According to r2SCAN+rVV10, Cs2SnH2Cl4 [C2/m] has a ¹¹⁹Sn quadrupole splitting of 4.34 mm/s.